Compound, Case, Theory, Remark, Fermi-referenced Ru 3d5/2 XPS binding energy calibrated to a single measured peak [eV], Ru 3d5/2 binding energy shift relative to the substrate peak [eV]
"Ru(0001), with a quarter layer of O in hcp hollows (2×2)", "surface Ru atom (bonded to H and 9 Ru, and to Si of the adsorbate; 1.2 Å below the adsorbate-free surface's top heavy atom; one of 2 alike) beside reacted SiH3 (split into SiH2 (on O and Ru) and H (on Ru)), coverage 0.99 per nm²", PBEsol ΔSCF on r²SCAN+rVV10 geometries, "its lab check passed, but had no case like this; other products may be lower", 279.72, -0.27